{"compound": "ScTiAu2", "space_group": "P2/m", "system": "2/2 SL", "method": "PBEsol", "total magnetic moment per atom [μB/atom]": 0.21}